First-principles data

Ag₂MgGeS₄ [I4̄], Ni atom occupying a Mg lattice site by r2SCAN with HSE06 band edges (remark: further charges may be stable) -> zero phonon line (electron capture at charge +1) 1.88 eV, relaxation energy (electron capture at charge +1) 0.21 eV, mean phonon energy (electron capture at charge +1) 32 meV, lower bound on the Huang Rhys factor (electron capture at charge +1) 6.7, classical barrier to nonradiative capture (electron capture at charge +1) 3.29 eV, emission peak if radiative (electron capture at charge +1) 1.67 eV
Ca₂BN₂H [Pnma], (001) slab, Ca termination above N, from the bulk band edges by HSE -> electron affinity 1.3 eV